Simulation summary

At the HSE level, a nearest-neighbor Ta_Hf–Mg_Hf pair in monoclinic HfO₂ [P2₁/c] (charge 0, spin 1/2, about C1 symmetry, nucleus: Ta with 7 O at 1.88 to 2.27 Å, part of the defect, 3.72 Å from the atom with the most spin) (remark: this charge is never the stable one) shows a net spin on the atom (in its Voronoi cell) of -0.001 electrons, a net s spin on the atom (in its PAW sphere) of -0.001 electrons and a net d spin on the atom (in its PAW sphere) of -0.001 electrons.
At the r²SCAN level, a nearest-neighbor Si_Al–C_O pair in α-Al₂O₃ [R-3c] (charge 0, C1 symmetry, atom: the defect's Si, with 1 C and 5 O as neighbours) shows an on-site force constant (stiffest axis, with all other atoms held) of 37.3 eV/Å², an on-site force constant (middle axis, with all other atoms held) of 22.1 eV/Å² and an on-site force constant (softest axis, with all other atoms held) of 18.6 eV/Å².
At the r²SCAN level, an O atom (bonded to 1 In, 1 Ga and 1 Zn; 2.96 Å from the defect) at interstitial H (charge +1; as a hydroxyl; nearest metals Zn at 2.4 Å, Ga at 2.4 Å, Zn at 2.6 Å, In at 2.7 Å and Ga at 3.3 Å) in a-In–Ga–Zn–O with cation ratio In:Ga:Zn = 1:1:4 (remark: such values missed their lab check; a learned potential made the glass; includes a lasting rearrangement of the glass) shows a quadrupole coupling C_Q of ¹⁷O of 4.75 MHz and a field-gradient asymmetry η of 0.53.
According to LAK on r2SCAN geometries, an O atom (bonded to 1 Ga and 2 Zn at 1.85 to 1.92 Å) (the higher in coupling of 2 such) in amorphous In-Ga-Zn oxide (In:Ga:Zn = 1:3:6) (defect-free, quenched sample 6) (remark: such values missed their lab check; a learned potential made the glass) has a quadrupole coupling C_Q of ¹⁷O of 5.19 MHz.
At the rev-vdW-DF2 level, P substituting for Cl in free-standing monolayer BiOCl (remark: one charge is never the lowest in HSE06 (negative U); such values missed their lab check) shows a transition level above valence band (-1/-2) of 1.96 eV, a transition level below conduction band (-1/-2) of 0.79 eV and a transition level relative to the vacuum level (-1/-2) of -5.70 eV.
At the HSE level, Fe on Ga's site next to In on Ga's site in wurtzite GaN [P63mc] (charge 0, spin 5/2, about Cs symmetry, nucleus: N with 2 Ga at 1.93 Å, 1 Fe at 1.95 Å and 1 In at 2.10 Å, 1.95 Å from the atom with the most spin) shows a net p spin on the atom (in its PAW sphere) of 0.106 electrons.
According to HSE, interstitial oxygen near the interface between amorphous ZrO₂ and the underlying amorphous SiO₂ (0.6 Å into the amorphous ZrO2 from interface 1, bonded to 2 O at charge +2, bonded to 2 Si + 1 Zr at charge -2) (remark: one site in one model; a metastable level; the defect moves or rebonds away from this site; this method missed its lab check; includes rebonding) has a vertical level above valence band of amorphous ZrO2 (charge +1 to 0) of 3.40 eV, a relaxation energy after the vertical transition (charge +1 to 0) of 1.83 eV and a mass-weighted displacement ΔQ between the charge states (+1/0) of 15.7 amu^½ Å.
According to RPBE//rev-vdW-DF2, CH3N(CH3)CH2CH2N(CH2)CH2 adsorbed on Co/Si-terminated CoSi2(110) (remark: the same calculation in rev-vdW-DF2 missed its lab check) has a formation energy (against CH4(g), NH3(g) and H2(g)) of 8.15 eV.
According to rev-vdW-DF2, the step Si₂H₆* + Cl* → SiH₃SiH₂* + HCl* on Si-terminated NbSi₂(10-12) at a pre-existing Cl coverage of 9.1 per nm² (1.53 nm² cell) (remark: this method missed its lab check on clean surfaces' barriers; the surface itself rearranges; the layer rearranges into a lower form than its reference; the layer rearranges into a higher form than its reference, and a lower one may exist; an adsorbed state may be short-lived; the layer has a lower arrangement that the search missed; the barrier may be too high, as the path starts above the reactants' lowest state; the search may have missed a lower arrangement of the layer; may include a further rebuilding of the surface) has a reverse activation barrier from the separately adsorbed products of 1.23 eV.
According to r2SCAN+rVV10, a free-standing (-111) slab of monoclinic (P21/c) Hf₀.₅Zr₀.₅O₂ with 6 cation layers (Hf and Zr in alternate planes, with 2 H2O taken up on each face, doped with 1 Si for Hf per 44 Å² cell, dopants in the middle layers) (remark: not checked against measurements; sensitive to the arrangement of H) has a mean change on doping in the bond vectors of cation layer 1 (counted from the face with the higher vacuum level before doping) of 0.06 Å, a mean change on doping in the bond vectors of cation layer 2 (counted from the face with the higher vacuum level before doping) of 0.13 Å, a mean change on doping in the bond vectors of cation layer 3 (counted from the face with the higher vacuum level before doping) of 0.42 Å, a mean change on doping in the bond vectors of cation layer 4 (counted from the face with the higher vacuum level before doping) of 0.16 Å, a mean change on doping in the bond vectors of cation layer 5 (counted from the face with the higher vacuum level before doping) of 0.06 Å and a mean change on doping in the bond vectors of cation layer 6 (counted from the face with the higher vacuum level before doping) of 0.04 Å.
According to binary-encounter-Bethe (BEB) theory on G0W0 levels//ωB97X-D3(BJ), gaseous BH2(vinyl) (name: vinylborane) (remark: not checked against measurements) has a total electron-impact ionization cross section at 12 eV of 0.126 Å², a total electron-impact ionization cross section at 15 eV of 1.00 Å², a total electron-impact ionization cross section at 20 eV of 2.80 Å², a total electron-impact ionization cross section at 30 eV of 5.49 Å², a total electron-impact ionization cross section at 50 eV of 7.52 Å² and a total electron-impact ionization cross section at 70 eV of 7.87 Å².
According to r2SCAN+rVV10, the reaction GaCl(g) → GaCl* (adsorption of a growth species) on bare InSb(110) surface (1.80 nm² cell) (remark: not checked against measurements) has an adsorption energy (negative if bound) of -1.27 eV.